Simulation summary

[r2SCAN] Cl substituting for Ir at the Σ5 (310)[001] symmetric tilt grain boundary in CsCl-type IrAl, substituting on the most open Ir site, one solute atom per 0.85 nm² (remark: not checked against measurements; the solute relaxes over 1 Å off that site): bulk-to-segregation-site energy difference for the solute, substitutional in bulk IrAl as reference (negative = exothermic segregation) = -1.94 eV
[r2SCAN] Cl substituting for Ir at the coincidence interface of IrAl(110) with Ta-terminated WC-type TaN(0001), one solute atom per 1.14 nm², matched at 9:16 surface cells, rotated by 5.9°, TaN strained by -0.4% and -4.2% (remark: not checked against measurements; an idealized interface, with no sites tried inside the TaN): solute binding energy at the most stable site relative to a substitutional site in bulk IrAl, negative if bound = -1.85 eV